Simulation summary

crystal & case & functional & remark & Bader charge of Cl (ground state) [e] & Bader charge of Cl (with the core hole, counting its charge) [e] & adsorbate's gain of Bader electrons with the core hole (which overstates the charge transfer) & range of the initial-state Cl 2p3/2 shifts over the like atoms (highest less lowest) [eV] \\
\hline
SiO$_{2}$ (amorphous, 4.1 surface OH per nm²) & Cl atom (in Cl5Si2; bonded to Si; one of 5 alike) of the adsorbed product of the step O-H* + Si2Cl6 → O-Si(SiCl3)Cl2* + HCl (SiCl3 = trichlorosilyl), coverage 0.69 per nm² & r2SCAN on r2SCAN+rVV10 geometries & one small patch, and a learned potential made the glass; the surface is metastable, as it has a lower form; the product may have lower forms & -0.71 & 0.03 & 0.06 & 0.36 \\